First-principles data

the aqueous oxidation of the Si-Si bond of Si(BH3⁻)(SiH3)(OH)-SiH3 (a cluster model of silicon with boron) by peracetic acid (3 extra explicit waters, c(etchant) = 1 mol/L, oxidation in one step) was studied in r2SCAN-D4/SMD//B3LYP-D4 (remark: this method missed its lab check), where its free energy of the pre-reaction complex with respect to the isolated reactants at 25 °C equals 12.5 kJ mol⁻¹, its Gibbs energy of the transition state relative to the separated reactants (2 Si-O bonds form, Si-Si breaks, O-O breaks and 5 H transfers, 25 °C) equals 57.2 kJ/mol and its product-complex free energy at 25 °C, referenced to the free reactants equals -494.1 kJ mol⁻¹.
Within r2SCAN-D4/SMD//B3LYP-D4, the aqueous cleavage of the Ti-O bond of TiF3-OTi(OH)3 (a cluster model of TiO2) by HF2⁻ (3 further explicit waters, etchant at 1 mol/L, a path on which the metal first binds the new group) (remark: this method missed its lab check; includes the metal's uptake of water; the metal may hold too few waters; forms with a further bridge, which can be much lower, were left out) is found to have a free energy of the pre-reaction complex with respect to the isolated reactants at 25 °C of -39.9 kJ mol⁻¹, a Gibbs free energy difference ΔG at 25 °C of transition state 1 (Ti-F formation accompanied by H transfer) with respect to the sum of the isolated reactants of -15.2 kJ mol⁻¹, a free energy of intermediate 1 (bond not yet cleaved, new ligand other than water bound to the metal) at 25 °C with respect to the separated reactants of -61.1 kJ mol⁻¹, a G_rel of the second TS (H transfer and Ti–F bond formation, 25 °C, zero at the isolated reactants) of -41.3 kJ mol⁻¹, a ΔG(IM2) relative to isolated reactants (bond unbroken, new metal-bound group other than H₂O, T = 25 °C) of -79.0 kJ mol⁻¹ and a ΔG(separated reactants → H-transfer TS3) at 25 °C of -74.1 kJ mol⁻¹.
Si–Si scission by aqueous N(CH3)4⁺/OH⁻ in SiH2(SiH3)-SiH3 (Si cluster model) (extra explicit H2O: 3, etchant: 1 mol/L, preassociated, mechanism: associative) was studied in PBE0-D3(BJ)/SMD//B3LYP-D4 (remark: this method missed its lab check), where its free energy of the pre-reaction complex with respect to the isolated reactants at 25 °C equals 28.4 kJ mol⁻¹, its free energy of the Si–O bond-forming transition state TS1 relative to the isolated reactants at 25 °C equals 50.2 kJ mol⁻¹, its ΔG for forming the first intermediate, an adduct, from the separate reactants at 25 °C equals 30.5 kJ mol⁻¹, its Gibbs free energy change at 25 °C from the separated reactants to the second intermediate, with the bond broken and a new group bonded to the central atom equals 38.7 kJ mol⁻¹ and its product-complex free energy at 25 °C, referenced to the free reactants equals -51.0 kJ mol⁻¹.
OH⁻-mediated Al–O bond cleavage in the Al(OH)2(H2O)-OSi(OH)3 cluster model of aluminum silicate in aqueous solution (3 further explicit waters, etchant at 1 mol/L) was studied in DLPNO-CCSD(T)/CBS//B3LYP-D4 plus ωB97M-V/SMD solvation (remark: this method missed its lab check; includes the metal's uptake of water; the metal may hold too few waters; forms with a further bridge, which can be much lower, were left out), where its free energy of the pre-reaction complex with respect to the isolated reactants at 25 °C equals -71.0 kJ mol⁻¹ and its product-complex free energy at 25 °C, referenced to the free reactants equals -54.7 kJ mol⁻¹.
Within ωB97M-V/SMD//B3LYP-D4, H3PO4-mediated Si–O bond hydrolysis in Si(OSiH3)2(OCH3)–OSiH3 (SiO2 cluster model) in water (3 additional explicit water molecules, 1 M etchant, associative mechanism) (remark: this method missed its lab check) is found to have a free energy of the pre-reaction complex with respect to the isolated reactants at 25 °C of 21.3 kJ mol⁻¹, a free energy of the Si–O bond-forming transition state TS1 relative to the isolated reactants at 25 °C of 68.5 kJ mol⁻¹, a ΔG for forming the first intermediate, an adduct, from the separate reactants at 25 °C of 68.4 kJ mol⁻¹, a TS2 free energy referenced to the free reactants (H-transfer step, T = 25 °C) of 91.0 kJ mol⁻¹, a ΔG(separated reactants → adduct Int2) at 25 °C of 88.7 kJ mol⁻¹ and a ΔG(separated reactants → H-transfer TS3) at 25 °C of 93.4 kJ mol⁻¹.
Within ωB97M-V/C-PCM//B3LYP-D4, hydrolysis of the Si-O bond in Si(OH)3-OB(OH)2 (a borosilicate glass cluster model) by water in aqueous solution (associative mechanism, in pure water, 3 extra water molecules treated explicitly) (remark: this method missed its lab check) is found to have a free energy of the pre-reaction complex with respect to the isolated reactants at 25 °C of 12.2 kJ mol⁻¹, a ΔG for forming the first intermediate, an adduct, from the separate reactants at 25 °C of 48.2 kJ mol⁻¹, a ΔG(TS2, 2 H transfers) vs. separated reactants at 25 °C of 84.3 kJ mol⁻¹, a ΔG(separated reactants → adduct Int2) at 25 °C of 81.9 kJ mol⁻¹ and a product-complex free energy at 25 °C, referenced to the free reactants of 15.8 kJ mol⁻¹.
the aqueous cleavage of the Ge-Si bond of GeH2(OH)-SiH3 (a cluster model of SiGe) by OH⁻ (3 further explicit waters, etchant at 1 mol/L, associative path) was studied in DLPNO-CCSD(T)/CBS//B3LYP-D4 plus ωB97M-V/SMD solvation (remark: this method missed its lab check), where its free energy of the pre-reaction complex with respect to the isolated reactants at 25 °C equals 14.4 kJ mol⁻¹, its Gibbs free energy difference ΔG at 25 °C of transition state 1 (Ge-O formation accompanied by H transfer) with respect to the sum of the isolated reactants equals 49.7 kJ mol⁻¹, its ΔG for forming the first intermediate, an adduct, from the separate reactants at 25 °C equals 41.6 kJ mol⁻¹, its ΔG_TS2 relative to the free reactants (Ge-Si breaking, T = 25 °C) equals 96.3 kJ mol⁻¹, its Gibbs free energy change at 25 °C from the separated reactants to the second intermediate, with the bond broken and a new group bonded to the central atom equals 78.7 kJ mol⁻¹ and its ΔG(separated reactants → H-transfer TS3) at 25 °C equals 89.0 kJ mol⁻¹.
Within ωB97M-V/C-PCM//B3LYP-D4, the aqueous-phase peracetic acid oxidation of the Ge-Si bond in a GeH(GeH3)(SiH3)-SiH3 cluster representing SiGe (3 extra explicit waters, c(etchant) = 1 mol/L, oxidation in one step) (remark: this method missed its lab check) is found to have a free energy of the pre-reaction complex with respect to the isolated reactants at 25 °C of 37.1 kJ mol⁻¹, a Gibbs energy of the transition state relative to the separated reactants (Ge-O forms, Si-O forms, Ge-Si breaks, O-O breaks and H transfer, 25 °C) of 130.6 kJ/mol and a product-complex free energy at 25 °C, referenced to the free reactants of -382.9 kJ mol⁻¹.
Within ωB97M-V/C-PCM//B3LYP-D4, HF-induced splitting of Ge(SiH3)(OH)2-SiH3 (SiGe model cluster) at its Ge–Si bond with H3O⁺ as co-reactant under aqueous conditions (extra explicit H2O: 3, etchant: 1 mol/L, preassociated, mechanism: associative) (remark: this method missed its lab check) is found to have a free energy of the pre-reaction complex with respect to the isolated reactants at 25 °C of 3.4 kJ mol⁻¹, a Gibbs free energy difference ΔG at 25 °C of transition state 1 (Ge-F formation accompanied by H transfer) with respect to the sum of the isolated reactants of 4.7 kJ mol⁻¹, a ΔG for forming the first intermediate, an adduct, from the separate reactants at 25 °C of -8.5 kJ mol⁻¹, a Gibbs free energy change at 25 °C from the separated reactants to the second intermediate, with the bond broken and a new group bonded to the central atom of 177.2 kJ mol⁻¹ and a product-complex free energy at 25 °C, referenced to the free reactants of -31.9 kJ mol⁻¹.
the cleavage of the In–N bond by aqueous HF2⁻ in the In(OH)F(H2O)-NHIn(OH)2(H2O) cluster model of InN (plus 3 explicit H2O, etchant conc. 1 M, route beginning with attachment of the incoming group to the metal) was studied in PBE0-D3(BJ)/SMD//B3LYP-D4 (remark: this method missed its lab check; includes the metal's uptake of water; the metal may hold too few waters; forms with a further bridge, which can be much lower, were left out), where its free energy of the pre-reaction complex with respect to the isolated reactants at 25 °C equals -36.2 kJ mol⁻¹, its free energy of the In–F bond-forming transition state TS1 relative to the isolated reactants at 25 °C equals -8.5 kJ mol⁻¹, its free energy of intermediate 1 (bond not yet cleaved, new ligand other than water bound to the metal) at 25 °C with respect to the separated reactants equals -48.5 kJ mol⁻¹, its relative free energy of TS2 at 25 °C (In-F bond formation, separated reactants taken as zero) equals -22.8 kJ mol⁻¹, its ΔG(IM2) relative to isolated reactants (bond unbroken, new metal-bound group other than H₂O, T = 25 °C) equals -54.8 kJ mol⁻¹ and its relative Gibbs energy of TS3 (In-N scission, 25 °C, separated reactants = 0) equals 15.2 kJ mol⁻¹.
aqueous Si-N bond rupture in the Si(OSiH3)2(NH2)-NHSiH3 cluster model of Si oxynitride with OH⁻ as the etching species (3 additional explicit water molecules, 1 M etchant, associative mechanism) was studied in ωB97M-V/C-PCM//B3LYP-D4 (remark: this method missed its lab check), where its free energy of the pre-reaction complex with respect to the isolated reactants at 25 °C equals 35.8 kJ mol⁻¹, its free energy of the Si–O bond-forming transition state TS1 relative to the isolated reactants at 25 °C equals 47.6 kJ mol⁻¹, its ΔG for forming the first intermediate, an adduct, from the separate reactants at 25 °C equals 9.3 kJ mol⁻¹, its TS2 free energy referenced to the free reactants (H-transfer step, T = 25 °C) equals 39.9 kJ mol⁻¹, its ΔG(separated reactants → adduct Int2) at 25 °C equals 35.0 kJ mol⁻¹ and its relative Gibbs energy of TS3 (Si-N scission, 25 °C, separated reactants = 0) equals 37.6 kJ mol⁻¹.
Within LC-ωPBE-D3(BJ)/SMD//B3LYP-D4, the aqueous cleavage of the Si-Si bond of Si(SiH3)F2-SiH3 (a cluster model of silicon) by F⁻ with NH4⁺ (3 further explicit waters, etchant at 1 mol/L, its parts already together, associative path) (remark: this method missed its lab check) is found to have a free energy of the pre-reaction complex with respect to the isolated reactants at 25 °C of 26.3 kJ mol⁻¹, a ΔG for forming the first intermediate, an adduct, from the separate reactants at 25 °C of -7.9 kJ mol⁻¹, a Gibbs energy of the second transition state relative to the separated reactants (Si-O forms and Si-Si breaks, 25 °C) of 74.5 kJ/mol, a Gibbs free energy change at 25 °C from the separated reactants to the second intermediate, with the bond broken and a new group bonded to the central atom of 62.9 kJ mol⁻¹ and a product-complex free energy at 25 °C, referenced to the free reactants of -118.1 kJ mol⁻¹.